Computed values

* octafluorocyclobutane adsorbed on fluorinated α-Al2O3(0001), with 15.3 bridging F per nm², 0.73 intact molecules per nm²: r²SCAN+rVV10 shortest nonbonded F···F distance between adsorbate and surface 2.77 Å